Computed values

Al2AgSrSi (space group Imm2), (010) face, film thickness 8.8 Å by HSE06 hybrid DFT => calculated electronic band gap 0.00 eV
CuNiZrSi2 (space group I-4m2), (100) face, film thickness 5.6 Å by PBEsol+DMFT => maximum long-time d-shell magnetic moment in the paramagnetic phase 0.083 μB, max. d-shell μ_inst 0.972 μB, quasiparticle mass renormalisation 1.068
Al3Zr2Hf2 (space group Cmmm), neutral hafnium antisite on the aluminum site (Hf_Al) (site 1 of 2), 28-atom cell, μi = μi(pure element) by r2SCAN meta-GGA => E_f 2.32 eV
Rh2O3 (space group Pbcn), S substituting for O (site 1 of 2), 1 in 24 by r2SCAN meta-GGA => lattice constant a 7.294 Å, unit-cell parameter b 5.224 Å, length of lattice vector c 5.448 Å, ⟨dNN⟩ (dopant site, 4-fold coordination) 2.141 Å, relative change in mean atomic volume 2.289 %
Bi3Sc2SbTe9 (space group P1), neutral vacant bismuth site (Vac_Bi) (site 1 of 3), 30-atom cell, μi = μi(pure element) by r2SCAN+D3(BJ) => E_f 2.07 eV
USeO5 (space group P21/m), sulfur replacing oxygen (S_O) (site 1 of 3), substitution level 1/20 by HSE06+D3(BJ) => calculated largest Eg near the Fermi energy 3.113 eV, calculated HOMO-LUMO energy gap ΔEHL 3.113 eV
W4Ta2Ti (space group C2/m) by EAM (force field) => incompressibility 233 GPa
FeSi-type ruthenium monosilicide, sulfur replacing ruthenium (S_Ru), substitution level 1/16 by r2SCAN meta-GGA => lattice constant a 4.715 Å, ⟨dNN⟩ (dopant site, 13-fold coordination) 2.767 Å, relative change in mean atomic volume 0.603 %
Zr4C3P (space group P63/mmc), neutral vacant carbon site (Vac_C) (site 1 of 2), 48 atoms/cell by HSE06 hybrid DFT => average DOS within approximately ±0.4 eV of the Fermi level 0.194 states/eV per atom
Ir2RhCo3 (space group P3m1) by vdW-DF-C09 => magnetization M 0.83 μB per atom
Pt3RuY4 (space group P4/mmm), neutral vacant platinum site (Vac_Pt) (site 2 of 2), 32 atoms/cell by r2SCAN meta-GGA => mean outward relaxation of the nearest neighbours around the defect -0.002 Å
CoSc2Si2 (space group P4/mbm), neutral cobalt antisite on the silicon site (Co_Si), 30-atom cell, μi = μi(pure element) by r2SCAN meta-GGA => E_f 2.11 eV
Pd3CoSi4 (space group Pm), gold replacing cobalt (Au_Co), substitution level 1/4 by r2SCAN+rVV10 => substitutional energy 1.37 eV
strontium stannate (space group Imma), platinum replacing tin (Pt_Sn), substitution level 1/6 by rSCAN => calculated largest Eg near the Fermi energy 2.157 eV, calculated HOMO-LUMO energy gap ΔEHL 2.157 eV; vs measured: undoped SrSnO3 (orthorhombic perovskite, Pnma): band gap 4.27 eV (indirect)
PbAgCuTe3 (space group P1) by DFT (PBEsol) => mean atomic volume 31.1 A^3/atom
Al2AgTi (space group P4mm), (110) face, film thickness 10.5 Å by MS-B86bl => work function 3.97 eV